Calculated properties

Calculations on TlSrCl3 (Cmcm, No. 63) with r2SCAN+rVV10 shifted to the HSE06 gap yield an onset of direct absorption at 1 per μm of 5.18 eV, a calculated onset above band gap of 0.29 eV, an onset of direct absorption at 10 per μm of 5.79 eV, a direct absorption at 589 nm of 0.00 per μm and an efficiency of an ideal solar cell 0.5 μm thick by direct absorption of 0.0 %.
With r2SCAN+rVV10 shifted to the HSE06 gap, we obtain for NaLaBr4 (P2/c, No. 13) an onset of direct absorption at 1 per μm of 5.24 eV, a calculated onset above band gap of 0.19 eV, an onset of direct absorption at 10 per μm of 5.51 eV, a direct absorption at 589 nm of 0.00 per μm and an efficiency of an ideal solar cell 0.5 μm thick by direct absorption of 0.0 %.
With r2SCAN shifted to the HSE06 gap, we obtain for Li3AgH4 (Pmn2_1, No. 31) an onset of direct absorption at 1 per μm of 3.78 eV, a calculated onset above band gap of 0.22 eV, an onset of direct absorption at 10 per μm of 4.38 eV, a direct absorption at 589 nm of 0.00 per μm and an efficiency of an ideal solar cell 0.5 μm thick by direct absorption of 0.3 %.
With r2SCAN+rVV10 shifted to the HSE06 gap, we obtain for C14H20CuN10O8 (P-1, No. 2) an onset of direct absorption at 1 per μm of 4.78 eV, a calculated onset above band gap of 0.60 eV, an onset of direct absorption at 10 per μm of 6.80 eV, a direct absorption at 589 nm of 0.00 per μm and an efficiency of an ideal solar cell 0.5 μm thick by direct absorption of 0.0 %.
Calculations on InGeF3 (Cm, No. 8) with r2SCAN+rVV10 shifted to the HSE06 gap yield an onset of direct absorption at 1 per μm of 3.92 eV, a calculated onset above band gap of 0.74 eV, an onset of direct absorption at 10 per μm of 4.66 eV, a direct absorption at 589 nm of 0.00 per μm and an efficiency of an ideal solar cell 0.5 μm thick by direct absorption of 0.9 %.
With r2SCAN shifted to the HSE06 gap, we obtain for CsPtIO6 (P312) an onset of direct absorption at 1 per μm of 3.90 eV, a calculated onset above band gap of 0.09 eV, an onset of direct absorption at 10 per μm of 4.34 eV, a direct absorption at 589 nm of 0.00 per μm and an efficiency of an ideal solar cell 0.5 μm thick by direct absorption of 0.1 %.
With r2SCAN+rVV10 shifted to the HSE06 gap, we obtain for Rb6SrBr8 (R-3, No. 148) an onset of direct absorption at 1 per μm of 5.39 eV, a calculated onset above band gap of 0.04 eV, an onset of direct absorption at 10 per μm of 6.25 eV, a direct absorption at 589 nm of 0.00 per μm and an efficiency of an ideal solar cell 0.5 μm thick by direct absorption of 0.0 %.
Calculations on KPbCeCl6 (P-31c, No. 163) with r2SCAN+U shifted to the HSE06 gap yield an onset of direct absorption at 1 per μm of 6.32 eV, a calculated onset above band gap of 1.46 eV, an onset of direct absorption at 10 per μm of 7.88 eV, a direct absorption at 589 nm of 0.00 per μm and an efficiency of an ideal solar cell 0.5 μm thick by direct absorption of 0.0 %.
With r2SCAN shifted to the HSE06 gap, we obtain for SrAc2HfO6 (R3) an onset of direct absorption at 1 per μm of 5.58 eV, a calculated onset above band gap of 0.33 eV, an onset of direct absorption at 10 per μm of 6.31 eV, a direct absorption at 589 nm of 0.00 per μm and an efficiency of an ideal solar cell 0.5 μm thick by direct absorption of 0.0 %.
Calculations on CsRb2ZnCl5 (I4/mcm, No. 140) with r2SCAN+rVV10 shifted to the HSE06 gap yield an onset of direct absorption at 1 per μm of 5.88 eV, a calculated onset above band gap of 0.14 eV, an onset of direct absorption at 10 per μm of 6.96 eV, a direct absorption at 589 nm of 0.00 per μm and an efficiency of an ideal solar cell 0.5 μm thick by direct absorption of 0.0 %.
With r2SCAN shifted to the HSE06 gap, we obtain for NaTbP4O12 (P2_1/c, No. 14) (remark: 4f levels left out) an onset of direct absorption at 1 per μm of 8.26 eV, a calculated onset above band gap of 0.55 eV, an onset of direct absorption at 10 per μm of 8.68 eV, a direct absorption at 589 nm of 0.00 per μm and an efficiency of an ideal solar cell 0.5 μm thick by direct absorption of 0.0 %.
Calculations on Eu3AuO6 (P-1, No. 2) with r2SCAN shifted to the HSE06 gap yield an onset of direct absorption at 1 per μm of 3.08 eV, a calculated onset above band gap of 0.06 eV, an onset of direct absorption at 10 per μm of 3.08 eV, a direct absorption at 589 nm of 0.00 per μm and an efficiency of an ideal solar cell 0.5 μm thick by direct absorption of 3.7 %.